| Formula | System | Theory | Remark | Result |
|---|---|---|---|---|
| surface reaction NH(ads) → H(ads) + N(ads) on Si-terminated NiSi2(111) | - | harmonic transition-state theory on RPBE//rev-vdW-DF2 | - | log10 of the forward rate constant in s⁻¹ at 200 °C 1.7; log10 of the forward rate constant in s⁻¹ at 300 °C 3.7; log10 of the forward rate constant in s⁻¹ at 400 °C 5.1; log₁₀(k_−1/s⁻¹), reverse step, per site with θ = 1 for each reacting adsorbate, T = 300 °C 8.5 |
| splitting of adsorbed SiHI into adsorbed SiH and one iodine adatom on the silicon-terminated (10-11) plane of hexagonal MoSi2 | - | harmonic transition-state theory on optB88-vdW//rev-vdW-DF2 | the same calculation in rev-vdW-DF2 missed its lab check on barriers; the surface itself rearranges | log10 of the forward rate constant in s⁻¹ at 200 °C 8.8; log10 of the forward rate constant in s⁻¹ at 300 °C 9.4; log10 of the forward rate constant in s⁻¹ at 400 °C 9.9; log₁₀(k_−1/s⁻¹), reverse step, per site with θ = 1 for each reacting adsorbate, T = 300 °C 5.1 |
| elementary step C2H5* + O* → C2H4* + OH* on Mo(111) | - | harmonic transition-state theory on r2SCAN+rVV10//rev-vdW-DF2 | the same calculation in rev-vdW-DF2 missed its lab check on barriers | 200 °C forward rate constant per site at unit coverages, log10(k/s⁻¹) 2.6; 300 °C forward rate constant per site at unit coverages, log10(k/s⁻¹) 4.4; 400 °C forward rate constant per site at unit coverages, log10(k/s⁻¹) 5.6; log₁₀(k_−1/s⁻¹), reverse step, per site with θ = 1 for each reacting adsorbate, T = 300 °C 6.5 |
| reaction Al(CH3)3* → Al(CH3)2* + CH3* on Al-terminated RuAl(100) precovered with 2.8 CH3 per nm² | simulation cell of 1.07 nm² in the surface plane | harmonic transition-state theory on RPBE//rev-vdW-DF2 | may be too fast, as any rise to the separated fragments isn't counted | log10 of the forward rate constant in s⁻¹ at 200 °C 3.6; log10 of the forward rate constant in s⁻¹ at 300 °C 5.3; log10 of the forward rate constant in s⁻¹ at 400 °C 6.5; log10 of the reactive sticking coefficient at 300 °C, neglecting site blocking by the layer -10.8 |
| the reaction MoO2(HCl)N* → MoO2N* + HCl* on Mo/N-terminated β-Mo2N(001) | - | harmonic transition-state theory on rev-vdW-DF2 | this method missed its lab check on barriers; only an estimate, as no saddle converged; further bonds break past the saddle | log10 of the forward rate constant in s⁻¹ at 200 °C 12.1; log10 of the forward rate constant in s⁻¹ at 300 °C 12.1; log10 of the forward rate constant in s⁻¹ at 400 °C 12.2; log₁₀(k_−1/s⁻¹), reverse step, per site with θ = 1 for each reacting adsorbate, T = 300 °C 10.8 |
| dissociation step *CCHCHCCHC → *CCHCHC + *CHC on the (111) facet of Rh | - | harmonic transition-state theory on r2SCAN+rVV10//rev-vdW-DF2 | the same calculation in rev-vdW-DF2 missed its lab check on barriers; the slab's lower magnetic state isn't used | log10 of the forward rate constant in s⁻¹ at 200 °C -1.3; log10 of the forward rate constant in s⁻¹ at 300 °C 1.4; log10 of the forward rate constant in s⁻¹ at 400 °C 3.2; log₁₀(k_−1/s⁻¹), reverse step, per site with θ = 1 for each reacting adsorbate, T = 300 °C 1.8 |
| surface reaction Ru(acac)2(ads) → Ru(acac)(ads) + acac(ads) on Ru(0001) | acac: acetylacetonate | harmonic transition-state theory on rev-vdW-DF2 | this method missed its lab check on barriers | log10 of the forward rate constant in s⁻¹ at 200 °C 5.4; log10 of the forward rate constant in s⁻¹ at 300 °C 6.8; log10 of the forward rate constant in s⁻¹ at 400 °C 7.8; log₁₀(k_−1/s⁻¹), reverse step, per site with θ = 1 for each reacting adsorbate, T = 300 °C 6.4 |
| *AlH3Br + *TaBr4 → *TaHBr4 + *AlH2Br on Al-terminated Al3Ta(110) | - | harmonic transition-state theory on RPBE//rev-vdW-DF2 | - | 200 °C forward rate constant per site at unit coverages, log10(k/s⁻¹) 2.2; 300 °C forward rate constant per site at unit coverages, log10(k/s⁻¹) 4.1; 400 °C forward rate constant per site at unit coverages, log10(k/s⁻¹) 5.5; log₁₀(k_−1/s⁻¹), reverse step, per site with θ = 1 for each reacting adsorbate, T = 300 °C 4.3 |
| decomposition of adsorbed Ti(N(CH3)2)(NH) to adsorbed Ti(NH) and N(CH3)2 species on the N/Ti-terminated (100) surface of TiN | - | harmonic transition-state theory on rev-vdW-DF2 | this method missed its lab check on barriers; an earlier saddle may be higher | log10 of the forward rate constant in s⁻¹ at 200 °C -4.3; log10 of the forward rate constant in s⁻¹ at 300 °C -1.2; log10 of the forward rate constant in s⁻¹ at 400 °C 0.9; log₁₀(k_−1/s⁻¹), reverse step, per site with θ = 1 for each reacting adsorbate, T = 300 °C 11.0 |
| elementary step Ir(CH2CHCH2)(CO)3* + O* → Ir(CO)3* + CH2CH(CH2)O* on Ir(111) | - | harmonic transition-state theory on r2SCAN+rVV10//rev-vdW-DF2 | the same calculation in rev-vdW-DF2 missed its lab check on barriers; a bond is so stretched that an adsorbate may be little more than its pieces; a ligand is bound by another atom than usual; the saddle is only one stage's, and another may be higher; the barrier may be far too high, as the path may not begin at the reactant's lowest pose; DFT didn't follow the whole path | 200 °C forward rate constant per site at unit coverages, log10(k/s⁻¹) -15.0; 300 °C forward rate constant per site at unit coverages, log10(k/s⁻¹) -10.2; 400 °C forward rate constant per site at unit coverages, log10(k/s⁻¹) -6.7 |
| dissociation step *Al(CH3)3I → *Al(CH3)2I + *CH3 on the (111) facet of Cu | - | harmonic transition-state theory on rev-vdW-DF2 | this method missed its lab check on barriers; an adsorbate has partly split | log10 of the forward rate constant in s⁻¹ at 200 °C 3.8; log10 of the forward rate constant in s⁻¹ at 300 °C 5.2; log10 of the forward rate constant in s⁻¹ at 400 °C 6.2 |
| CH3O* → CH3* + O* on Al/Ni-terminated NiAl(110) | - | harmonic transition-state theory on RPBE//rev-vdW-DF2 | - | log10 of the forward rate constant in s⁻¹ at 200 °C -2.1; log10 of the forward rate constant in s⁻¹ at 300 °C 0.6; log10 of the forward rate constant in s⁻¹ at 400 °C 2.4; log₁₀(k_−1/s⁻¹), reverse step, per site with θ = 1 for each reacting adsorbate, T = 300 °C -0.4 |